DFT results

Within PET-MAD corrected by r2SCAN+rVV10, by classical dynamics, the barium silver sulfide Ba3Ag4S5 (R-3m) is found to have an Arrhenius activation energy of silver diffusivity in the pristine bulk crystal from MD simulations using a DFT-corrected machine-learning potential of 0.42 eV.